{"compound": "rocksalt MgSe", "method": "r²SCAN+rVV10", "ρ_calc [g/cm^3]": 4.23, "energy relative to competing phases [meV/atom]": -720, "cohesive energy Ec [eV per atom]": 3.73, "expt.": "density = 4.27 g/cm³ (halite type); MgSe (phase not stated): cohesive energy = 662 kJ/mol (heats of formation)"}
{"compound": "La₆Ba₂Sb₇", "space_group": "Fm3̄m, no. 225", "method": "r2SCAN", "ρ_calc [g/cm^3]": 5.51, "energy relative to competing phases [meV/atom]": 212, "cohesive energy Ec [eV per atom]": 4.28, "Fermi-level density of states [per eV per atom]": 0.09}